Computed values

r²SCAN predicts that VCoPt (Cmcm) has an asymmetry parameter of the electric field gradient at V of 0.06 and an asymmetry parameter of the electric field gradient at Co of 0.17.